Simulation summary

Q: What does DFT (r2SCAN) give for Ge₂SO₃ (P2₁)?
A: The formation energy is -1.37 eV/atom.

Task: estimate the DFT-PBEsol result for MgPt₂In (I4/mmm) (+3% biaxial strain in the (001) plane, other dimensions held).
Answer: density of states within about 0.2 eV of the Fermi level 0.372 states/eV per atom, mean Fermi velocity 7.370 10⁵ m/s, energy relative to the unstrained cell 28.70 meV/atom and mean in-plane stress, positive in tension 8.578 GPa